Formula & Space group & System & Method & Mean density of states in a window of roughly ±0.4 eV centred on E_F [states/eV per atom] \\
\hline
Ba2Ti6O13 & C2/m & Rb_{Ba} center, substitution level 1/4 & DFT (PBEsol) & 0.304 \\